Calculations on an O atom (bonded to 1 Ga and 2 Zn; 3.65 Å from the defect) at an O vacancy holding two H (charge +2; as one H on metal and a hydroxyl; the missing O was bonded to 1 In, 1 Ga and 2 Zn; nearest metals Ga at 1.9 Å, Zn at 2.0 Å, In at 2.6 Å, Ga at 3.3 Å and Zn at 3.5 Å) in non-crystalline In–Ga–Zn oxide with [In]:[Ga]:[Zn] = 1:1:4 with r2SCAN (remark: such values missed their lab check; a learned potential made the glass; the structure isn't a minimum in HSE06) yield a quadrupole coupling C_Q of ¹⁷O of 4.64 MHz and a field-gradient asymmetry η of 0.48.
Calculations on the reaction N-SiCl3* + NH2 → N-SiCl2(NH2)* + Cl (ligand's substitution by a radical; following N-H* + SiCl4 → N-SiCl3* + HCl; the grafted Si is bonded to one NH of the surface) on β-Si<sub>3</sub>N<sub>4</sub>(0001) surface with 6.0 NH<sub>2</sub>/nm² and 6.0 NH/nm² (1.50 nm² supercell) with r2SCAN+rVV10 (remark: not checked against measurements; the surface has already gained unpaired spins) yield an adsorption energy before reaction (negative if bound) of -0.91 eV.
Calculations on a pair made of a Li substitutional on Ga and a Si substitutional on Ga in monoclinic Ga<sub>2</sub>O<sub>3</sub> (charge 0, spin 1/2, on the Ga site with 4 O at a mean 1.84 Å and the Ga site with 4 O at a mean 1.84 Å, about C1 symmetry, nucleus: Si with 4 O at 1.60 to 1.67 Å, part of the defect, 4.64 Å from the atom with the most spin) with PBEsol on HSE06 geometries (remark: the isotropic part lacks core polarization) yield an isotropic ²⁹Si hyperfine coupling a of 0.11 MHz and an axial ²⁹Si hyperfine coupling b (A∥ = a + 2b) of -0.11 MHz.
Calculations on a Ga atom (bonded to 4 O; 3.49 Å from the defect) at an O vacancy (charge +2; the missing O was bonded to 2 Ga and 1 Zn; nearest metals Ga at 1.9 Å, Ga at 2.2 Å, Zn at 2.5 Å, Ga at 3.4 Å and Ga at 3.5 Å) in amorphous Ga-Zn mixed oxide with a molar Ga-to-Zn ratio of 2:1 with LAK on r2SCAN geometries (remark: such values missed their lab check; a learned potential made the glass) yield a quadrupole coupling C_Q of ⁷¹Ga of -11.8 MHz.
Calculations on Rh(CH2CHCHCH2)Cp adsorbed on Rh(211) precovered with 7.9 NH per nm² (supercell area of 1.78 nm²) with RPBE//rev-vdW-DF2 (remark: the same calculation in rev-vdW-DF2 missed its lab check on clean surfaces; it binds differently on the clean surface) yield a change in adsorption energy from the clean surface (positive if weaker) of 1.56 eV.
With r2SCAN+rVV10, we obtain for the reaction PCl3(g) → PCl2* + Cl* (dissociative adsorption; PCl2 goes to the Ge adatom and Cl to the Ge rest atom) at an adatom and the nearest rest atom (bare Ge and bare Ge) on clean Ge(111)-2×2 with adatoms (1.66 nm² cell) a zero-point correction to the activation barrier (from the adsorbed state) of 0.00 eV, a zero-point correction to the transition-state energy (relative to the separated reactants) of 0.01 eV, a zero-point correction to the adsorption energy before reaction of 0.01 eV and a zero-point correction to the reaction energy (from the separated reactants to the product) of 0.03 eV.
With HISS, we obtain for a pair made of a Hf substitutional on Al and a vacant N site in wurtzite AlN (space group P6<sub>3</sub>mc) (M<sub>tot</sub> = 0 μ_B at q = +2, M<sub>tot</sub> = 1 μ_B at q = +1) (remark: the pair isn't bound at some charges; such values missed their lab check) an emission width at 0 K (electron capture at charge +2) of 0.52 eV and an emission width at 0 K (hole capture at charge +1) of 0.52 eV.
With LAK on r2SCAN geometries, we obtain for a Zn atom (bonded to 4 O; 3.45 Å from the defect) at interstitial H (charge +1; as a hydroxyl; nearest metals Zn at 2.3 Å, Zn at 2.5 Å, Ga at 2.6 Å, Zn at 2.8 Å and Zn at 2.9 Å) in amorphous Ga-Zn oxide (Ga:Zn = 1:2) (remark: such values missed their lab check; a learned potential made the glass) a quadrupole coupling C_Q of ⁶⁷Zn of 21.6 MHz.
With PBEsol, we obtain for an isolated Mo atom adsorbed at the B-type ledge of Mg(0001) (triangular microfacet geometry) (remark: the same calculation in r2SCAN+rVV10 missed its lab check on barriers; the adatom is metastable, as it's lower once it enters or rearranges the surface; functionals disagree on its spin) a hopping barrier along the step's foot of 0.158 eV, a barrier for descending the step by a hop, from its upper edge of 0.532 eV and a barrier for descending the step by exchange, from its upper edge of 0.011 eV.
Calculations on the band of the N-H stretch of weakly hydrogen-bonded NH bonded to two Hf and Si (one mode per cell) at the reacting site after the step N-H* + SiMe3(NMe2) → N-SiMe3* + HNMe2 on aminated monoclinic HfO<sub>2</sub>(001) with surface densities of 3.8 bridging NH<sub>2</sub>/nm² and 3.8 bridging OH/nm² (1.1 nm² surface cell) with rev-vdW-DF2 (remark: such values missed their lab check in r2SCAN+rVV10; the product may have lower forms) yield a harmonic wavenumber of 3288 cm-1.
Calculations on an S atom (in C2H5S; bonded to C, and to C of the surface; accepting an H bond from O) of reacted EtSH (split into C3H8S (with CH3 from the slab, with no bond to the surface) and H (on O)) on (101) facet of SiO<sub>2</sub> in the α-cristobalite phase capped with 4.9 OCH<sub>3</sub> per nm² (surface coverage 0.61 nm⁻²) with r2SCAN ΔSCF on r2SCAN+rVV10 geometries (remark: not checked against measurements; other products may be lower) yield a core-level S 2p3/2 binding-energy shift (relative to S bonded to H and C in gaseous EtSH) of -1.06 eV, an initial-state part of the S 2p3/2 shift (relative to S bonded to H and C in gaseous EtSH) of 0.06 eV and a final-state (screening) part of the S 2p3/2 shift (relative to S bonded to H and C in gaseous EtSH) of -1.12 eV.
Calculations on an Ag substitutional on Si in 3C-SiC (3C polytype, charge 0, spin 3/2, about Td symmetry, nucleus: Si with 4 C at 1.89 Å, 5.34 Å from the atom with the most spin, mean of 12 alike) with DD-PBE0 on HSE06 geometries (remark: the isotropic part lacks core polarization) yield an isotropic ²⁹Si hyperfine coupling a of 0.47 MHz and an axial ²⁹Si hyperfine coupling b (A∥ = a + 2b) of -0.05 MHz.